unmodified tungsten (110), ordered monolayer of the sulfonic acid C18H38O3S (R-SO3H → RSO3* + ½ H2, R = octadecyl), molecular coverage 3.54 nm⁻², 1 per periodic cell | r2SCAN+rVV10 on rev-vdW-DF2 geometries (remark: this kind of calculation missed its lab check; such changes were mostly too negative) | change in work function on coating -3.26 eV
Os on 1L 1T-HfS2 (one adsorbed atom) | r2SCAN+rVV10 | distance to the nearest S atom (at its lowest site) 2.30 Å | height above the clean surface's outermost atom (at its lowest site) 0.58 Å | Bader charge (at its lowest site) 0.11 e | magnitude of its Hirshfeld spin moment (at its lowest site) 1.38 μB
a 5-atom Sn cluster on Ru(0001), with a full layer of H in fcc hollows, lowest form found, unreacted with the surface | GGA-PBEsol (remark: the same calculation in r2SCAN+rVV10 missed its lab check; the program warned about an electronic state) | binding energy per atom against free atoms (positive if bound) 3.82 eV
exchange reaction HfHI3(g) + BH3(g) → HfH2I2(g) + BH2I(g) | PW6B95-D3(BJ)//ωB97X-D3(BJ) (remark: not checked against measurements) | reaction enthalpy at 298 K 125.9 kJ/mol
Dy2O3 (space group Ia-3), Se on O's site, in the growth that favours it most, with chemical potentials relative to the elements of 0 eV for Se and -2.11 eV for O | r2SCAN with HSE06 band edges + a polaron self-interaction correction (remark: the guest's 4f shell is frozen; not checked against measurements) | formation energy with Fermi level at valence band top (charge +1) 0.80 eV
Al(N(CH3)2)2(CH3) adsorbed on Al-terminated Al3Ti(110) | detailed balance with unit sticking on r2SCAN+rVV10//rev-vdW-DF2 (remark: the same calculation in rev-vdW-DF2 missed its lab check on binding energies) | log10 of the desorption rate constant in s⁻¹ (400 °C) -0.2
an extra Ni atom in amorphous Y2O3, mean over cells' lowest sites | PBEsol on r2SCAN geometries (remark: not checked against measurements; a learned potential made the glass; charge or spin leaves the guest in some cells; an electronic state is unsure) | transition level above valence band (0/-1) 3.43 eV
alpha-quartz SiO2, hafnium on the silicon site complexed with copper at an interstitial site (Hf(Si)–Cu(i)), charge 0, spin 1/2, about C1 symmetry, nucleus: Cu with 2 O at 2.14 to 2.17 Å and 1 Hf at 2.61 Å, part of the defect and with the most spin | r2SCAN on HSE06 geometries (remark: transition-metal guests' couplings missed their lab check; this charge is never the stable one; the orbital term is left out, and may be large) | axial ⁶³Cu hyperfine coupling b (A∥ = a + 2b) 24.1 MHz